{"compound": "gaseous La(OMe)2", "system": "name: dimethoxolanthanum", "method": "ωB97X-D3(BJ)", "Hirshfeld charge on La [e]": 0.66, "Hirshfeld charge on each methoxy ligand [e]": -0.33, "Hirshfeld spin on La": 0.97, "integrated Hirshfeld spin density on each methoxo ligand": 0.01}
{"compound": "gaseous LaCl2Br", "system": "name: bromodichlorolanthanum", "method": "ωB97X-D3(BJ)", "Hirshfeld charge on La [e]": 0.94, "partial charge per Cl atom (Hirshfeld) [e]": -0.32, "Hirshfeld charge on Br [e]": -0.30}
{"compound": "gaseous LaO(OH)⁺", "system": "doublet, cation of: hydroxooxolanthanum", "method": "ωB97X-D3(BJ)", "Hirshfeld charge on La [e]": 1.49, "net Hirshfeld charge on the single-atom oxygen ligand of the central lanthanum [e]": -0.28, "Hirshfeld charge of the hydroxo ligand [e]": -0.21, "Hirshfeld spin on La": 0.04, "Hirshfeld spin on the terminal O bound directly to the central La": 0.94, "Hirshfeld spin population on the hydroxo ligand": 0.02}
{"compound": "gaseous LaCl2(NHMe)", "system": "name: dichloro(methylamido)lanthanum", "method": "ωB97X-D3(BJ)", "Hirshfeld charge on La [e]": 0.96, "partial charge per Cl atom (Hirshfeld) [e]": -0.36, "Hirshfeld charge on the methylamido ligand [e]": -0.23}
{"compound": "gaseous LaI2(OH)⁺", "system": "doublet, rearranged, cation of: hydroxodiiodolanthanum", "method": "ωB97X-D3(BJ)", "Hirshfeld charge on La [e]": 1.11, "partial charge per I atom (Hirshfeld) [e]": 0.06, "Hirshfeld spin on La": 0.01, "Hirshfeld spin population on each I atom": 0.49}
{"compound": "gaseous LaCl3(C2H4)⁺", "system": "doublet, cation of: trichloro(ethylene)lanthanum", "method": "ωB97X-D3(BJ)", "Hirshfeld charge on La [e]": 1.06, "least positive Hirshfeld partial charge among the chlorine atoms [e]": -0.24, "highest Hirshfeld charge on any Cl atom [e]": -0.04, "total Hirshfeld charge of the C2H4 fragment [e]": 0.45, "Hirshfeld spin on La": 0.02, "min. Hirshfeld spin on one Cl atom": 0.00}
{"compound": "gaseous LaF⁺", "system": "doublet, cation of: lanthanum monofluoride", "method": "ωB97X-D3(BJ)", "Hirshfeld charge on La [e]": 1.31, "Hirshfeld charge on F [e]": -0.31, "Hirshfeld spin on La": 1.00, "Hirshfeld spin on F": 0.00}
{"compound": "gaseous LaS⁺", "system": "singlet, cation of: lanthanum monosulfide", "method": "ωB97X-D3(BJ)", "Hirshfeld charge on La [e]": 1.36, "Hirshfeld charge on S [e]": -0.36}
{"compound": "gaseous La(NH2)⁻", "system": "doublet, anion of: amidolanthanum", "method": "ωB97X-D3(BJ)", "Hirshfeld charge on La [e]": -0.61, "Hirshfeld partial charge on the amido ligand [e]": -0.38, "Hirshfeld spin on La": 0.98, "Hirshfeld spin population of the amido group": 0.02}
{"compound": "gaseous La(SH)3", "system": "name: tris(sulfanyl)lanthanum", "method": "ωB97X-D3(BJ)", "Hirshfeld charge on La [e]": 0.85, "sum of Hirshfeld atomic charges within each sulfanyl group [e]": -0.28}
{"compound": "gaseous LaH3⁺", "system": "doublet, rearranged, cation of: lanthanum trihydride", "method": "ωB97X-D3(BJ)", "Hirshfeld charge on La [e]": 1.12, "least positive Hirshfeld partial charge among the hydrogen atoms [e]": -0.22, "highest Hirshfeld charge on any H atom [e]": 0.05, "Hirshfeld spin on La": 0.91, "min. Hirshfeld spin on one H atom": 0.00, "highest Hirshfeld spin population among the hydrogen atoms": 0.04}
{"compound": "gaseous LaH2(OH)", "system": "name: dihydrido(hydroxo)lanthanum", "method": "ωB97X-D3(BJ)", "Hirshfeld charge on La [e]": 0.90, "Hirshfeld charge on each terminal H atom bonded to the central La [e]": -0.29, "Hirshfeld charge of the hydroxo ligand [e]": -0.32}
{"compound": "gaseous LaF2", "system": "name: lanthanum difluoride", "method": "ωB97X-D3(BJ)", "Hirshfeld charge on La [e]": 0.76, "partial charge per F atom (Hirshfeld) [e]": -0.38, "Hirshfeld spin on La": 0.99, "Hirshfeld spin population on each F atom": 0.01}
{"compound": "gaseous LaBr3⁺", "system": "doublet, cation of: lanthanum tribromide", "method": "ωB97X-D3(BJ)", "Hirshfeld charge on La [e]": 1.09, "least positive Hirshfeld partial charge among the bromine atoms [e]": -0.15, "highest Hirshfeld charge on any Br atom [e]": 0.03, "Hirshfeld spin on La": 0.01, "min. Hirshfeld spin on one Br atom": 0.00, "highest Hirshfeld spin population among the bromine atoms": 0.50}
{"compound": "gaseous LaI3⁺", "system": "doublet, rearranged, cation of: lanthanum triiodide", "method": "ωB97X-D3(BJ)", "Hirshfeld charge on La [e]": 0.93, "least positive Hirshfeld partial charge among the iodine atoms [e]": -0.10, "highest Hirshfeld charge on any I atom [e]": 0.08, "Hirshfeld spin on La": 0.01, "min. Hirshfeld spin on one I atom": 0.00, "highest Hirshfeld spin population among the iodine atoms": 0.49}
{"compound": "gaseous LaHEt2⁻", "system": "doublet, anion of: diethylhydridolanthanum", "method": "ωB97X-D3(BJ)", "Hirshfeld charge on La [e]": 0.13, "net Hirshfeld charge on the single-atom hydrogen ligand of the central lanthanum [e]": -0.32, "Hirshfeld charge of each ethyl fragment [e]": -0.39, "Hirshfeld spin on La": 0.85, "Hirshfeld spin on the terminal H bound directly to the central La": 0.01, "Hirshfeld spin population on each ethyl ligand": 0.07}